First-principles data

compound, symmetry, functional, result, lab value
Zr2Rh4AlPb, #166, PET-OMAD-S (machine-learned potential), bulk modulus 156 GPa, -
HfO2, #137, GW (G0W0@LDA), theoretical band gap 6.51 eV, HfO2 (phase not stated): band gap 5.65 eV (300 K)
BaSrZrTiO6, Pmm2, PBEsol, electron effective mass 0.61 m_e, -
YScGaN3, #12, MS2, theoretical band gap 0.93 eV, -